DFT results

## P63mc AlN(11-20) on Fm-3m KBr(100)
r²SCAN+rVV10 with HSE06 band edges results
valence offset (film less substrate): 0.98 eV
conduction offset (film less substrate): 1.10 eV

## AlAs (110)/InGaP₂ (100) [zincblende (110)], lattice match 3
DFT-HSE06 results
remark: this method missed its lab check
valence offset (film less substrate): -0.16 eV
conduction offset (film less substrate): 0.02 eV

## LiF (100)/cubic GeTe (100)
r²SCAN+rVV10 with HSE06 band edges results
valence offset (film less substrate): -5.32 eV
conduction offset (film less substrate): 6.25 eV

## In₄Se₃ (100)/Ge₂Sb₂Te₅ (0001)
r²SCAN+rVV10 with HSE06 band edges results
valence offset (film less substrate): 0.19 eV
conduction offset (film less substrate): 0.48 eV

## AlP (100)/PbZrO₃ (001)
r²SCAN+rVV10 with HSE06 band edges results
valence offset (film less substrate): -0.15 eV
conduction offset (film less substrate): -1.42 eV

## I-42d CdSiAs2(110) on P-4m2 InGaP2(100) [zincblende (110)]
r²SCAN+rVV10 with HSE06 band edges results
remark: not checked against measurements
valence offset (film less substrate): 0.20 eV
conduction offset (film less substrate): -0.13 eV

## Bi₂O₂Se (112)/WSe₂ (0001)
r²SCAN+rVV10 with HSE06 band edges results
valence offset (film less substrate): -0.17 eV

## I-42d ZnCN2(110) on Cmcm BaPdS2(110)
r²SCAN+rVV10 with HSE06 band edges results
valence offset (film less substrate): -1.20 eV
conduction offset (film less substrate): 2.52 eV

## BaHfN₂ (001)/cubic ZnS (110)
r²SCAN+rVV10 with HSE06 band edges results
valence offset (film less substrate): 3.10 eV
conduction offset (film less substrate): 1.84 eV

## HfS₃ (001)/CdZnTe₂ (112) [zincblende (110)]
r²SCAN+rVV10 with HSE06 band edges results
valence offset (film less substrate): -1.29 eV
conduction offset (film less substrate): -0.89 eV

## ErNiSb (110)/Sb₂S₃ (100)
r²SCAN+rVV10 with HSE06 band edges results
remark: 4f levels left out
valence offset (film less substrate): 0.84 eV
conduction offset (film less substrate): -0.55 eV

## TiPtGe (110)/ZrS₃ (001)
r²SCAN+rVV10 with HSE06 band edges results
valence offset (film less substrate): 1.45 eV
conduction offset (film less substrate): 0.99 eV

## CdSnP₂ (110)/InGaAs₂ (100) [zincblende (110)]
DFT-HSE06 results
remark: not checked against measurements
valence offset (film less substrate): -0.44 eV
conduction offset (film less substrate): 0.18 eV

## CdP₂ (100)/Cu₃VS₄ (100)
r²SCAN+rVV10 with HSE06 band edges results
valence offset (film less substrate): 0.35 eV
conduction offset (film less substrate): 0.46 eV

## InGaP₂ (112) [zincblende (110)]/AlInAs₂ (112) [zincblende (110)], lattice match 2
DFT-HSE06 results
remark: not checked against measurements
valence offset (film less substrate): -0.25 eV
conduction offset (film less substrate): 0.13 eV

## trigonal Si₃N₄ (10-10)/CaZn₂As₂ (10-11)
r²SCAN+rVV10 with HSE06 band edges results
valence offset (film less substrate): -2.79 eV
conduction offset (film less substrate): 2.14 eV

## La₂Hf₂O₇ (110)/Si₃Ge (112) [diamond structure (110)]
r²SCAN+rVV10 with HSE06 band edges results
valence offset (film less substrate): -3.48 eV
conduction offset (film less substrate): 1.60 eV

## Y₂SiO₅ (20-1)/InGaSb₂ (100) [zincblende (110)]
r²SCAN+rVV10 with HSE06 band edges results
valence offset (film less substrate): -3.94 eV
conduction offset (film less substrate): 2.51 eV

## Tl₂PtCl₆ (111)/InSe (0001) [P-6m2]
r²SCAN+rVV10 with HSE06 band edges results
valence offset (film less substrate): -1.66 eV
conduction offset (film less substrate): -0.20 eV

## AlSb (100)/GaSb (100), lattice match 2
r²SCAN+rVV10 with dielectric-dependent hybrid r²SCAN band edges results
valence offset (film less substrate): -0.52 eV
measured: the interface of GaSb with AlSb: valence band offset 0.4 eV (in size, superlattice, photoemission)

## Pna21 MgSiN2(100) on Fd-3m Ge(100)
r²SCAN+rVV10 with HSE06 band edges results
valence offset (film less substrate): -2.10 eV
conduction offset (film less substrate): 2.82 eV

## AlGaAs₂ (112) [zincblende (110)]/cubic GaN (110)
r²SCAN+rVV10 with HSE06 band edges results
valence offset (film less substrate): 1.53 eV
conduction offset (film less substrate): 0.28 eV

## Ta₂O₅ (100)/4H SiC (11-20)
r²SCAN+rVV10 with HSE06 band edges results
valence offset (film less substrate): -2.15 eV
conduction offset (film less substrate): -0.61 eV

## CeO₂ (110)/AlP (110)
r²SCAN+rVV10 with HSE06 band edges results
valence offset (film less substrate): -2.36 eV
conduction offset (film less substrate): -1.14 eV

## Fm-3m LiI(100) on Fddd Ag2SO4(001)
r²SCAN+rVV10 with HSE06 band edges results
valence offset (film less substrate): 0.40 eV
conduction offset (film less substrate): 2.20 eV

## P-4m2 InGaAs2(112) [zincblende (110)] on P-4m2 AlGaAs2(112) [zincblende (110)], fit 2
DFT-HSE06 results
remark: not checked against measurements
valence offset (film less substrate): 0.38 eV
conduction offset (film less substrate): -0.80 eV

## MgO (100)/AgAlS₂ (101)
r²SCAN+rVV10 with HSE06 band edges results
valence offset (film less substrate): -2.20 eV
conduction offset (film less substrate): 1.30 eV

## CaO₂ (001)/PbTi₃O₇ (001)
r²SCAN+rVV10 with HSE06 band edges results
valence offset (film less substrate): -0.30 eV
conduction offset (film less substrate): 1.52 eV

## tetragonal PbTiO₃ (100)/As₂S₃ (010)
r²SCAN+rVV10 with HSE06 band edges results
valence offset (film less substrate): 0.57 eV
conduction offset (film less substrate): 0.72 eV

## Cs₂PtC₂ (10-10)/SrCO₃ (100)
r²SCAN+rVV10 with HSE06 band edges results
valence offset (film less substrate): 5.24 eV
conduction offset (film less substrate): 0.35 eV

## AlP (110)/CuAlSe₂ (110)
r²SCAN+rVV10 results
valence offset (film less substrate): -0.74 eV

## R-3c Fe2O3(0001) on P63/mmc AgCoO2(0001)
r²SCAN+rVV10 with HSE06 band edges results
valence offset (film less substrate): -0.73 eV
conduction offset (film less substrate): -0.08 eV